First-principles data

Ge_1 on Fe(100) by RPBE => distance to the nearest Fe atom (at its lowest site) 2.47 Å, height above the clean surface's outermost atom (at its lowest site) 1.29 Å, Bader charge (at its lowest site) -0.37 e, magnitude of its Hirshfeld spin moment (at its lowest site) 0.19 μB